First-principles data

Calculations on Al1 Ga3 Ge2 O10 (No. 8) with LDA (remark: doubtful: it includes the strain energy of another functional's geometry) yield an energy relative to the composition-weighted average of Ga2GeO5 and Al2GeO5 in their Cmcm forms of 4.36 meV per atom.
Calculations on AlGaGeO5 (Cmc21) with HSE06 (remark: doubtful: it includes the strain energy of another functional's geometry) yield an energy relative to the composition-weighted average of Ga2GeO5 and Al2GeO5 in their Cmcm forms of 5.29 meV per atom.